DFT results

r2SCAN run on Y2Ni9Ga [Cmmm] finished: E_f = -0.38 eV/atom
r²SCAN+rVV10 run on LiFePO4 (lithium iron phosphate) [Pnma] finished: E_f = -2.25 eV/atom [measured: formation enthalpy = -1616 kJ/mol, or -2.393 eV/atom (triphylite, 298 K)]
r2SCAN run on SrAg11 [I4_1/amd] finished: E_f = -0.07 eV/atom
r²SCAN+rVV10 run on ThSnGe [Cmcm] finished: E_f = -0.68 eV/atom